First-principles data

Si + Mn system (two neutral atoms in free space), lowest-lying state found, central collision (b = 0), energy in the centre-of-mass frame; scalar-relativistic LDA (remark: not checked against measurements); turning-point distance for a collision energy of 1000 eV: 0.4451 Å; turning-point distance for a collision energy of 3000 eV: 0.294 Å
an isolated pair of neutral Cd and Hf atoms, lowest electronic state found, head-on collision, by centre-of-mass energy; scalar-relativistic r2SCAN (remark: not checked against measurements; lacks spin-orbit coupling, which matters here); turning-point distance for a collision energy of 1 eV: 2.310 Å; turning-point distance for a collision energy of 3 eV: 2.095 Å; turning-point distance for a collision energy of 10 eV: 1.793 Å; turning-point distance for a collision energy of 30 eV: 1.507 Å; turning-point distance for a collision energy of 100 eV: 1.210 Å